At the r2SCAN level, NiPd9Cu2 (space group P4/mmm) shows an occupied Ni 3d band center relative to the Fermi level of -2.36 eV, an occupied Pd 4d band center relative to the Fermi level of -2.72 eV and an occupied Cu 3d band center relative to the Fermi level of -2.08 eV.

According to r2SCAN, LaCeZn2As2O2 (space group P4mm, No. 99) has an occupied Ce 4f band center relative to the Fermi level of -0.59 eV.